Calculated properties

With ωB97X-V, we obtain for an intermediate complex in the ligand exchange MoCl₄ + Al(C₂H₅)₃ → Mo(C₂H₅)Cl₃ + Al(C₂H₅)₂Cl in the gas phase (triplet, with both the old and the new bonds) an additional inter-reactant Mo–Al bond distance of 2.66 Å, a Mayer bond order of the extra molybdenum–aluminum bond connecting the two reactant fragments of 0.20, an additional inter-reactant Mo–C bond distance of 2.63 Å, a Mayer bond order of the extra molybdenum–carbon bond connecting the two reactant fragments of 0.36, a q_Hirshfeld (first reactant fragment) of -0.17 e and a net spin population on the first reactant fragment of 1.94.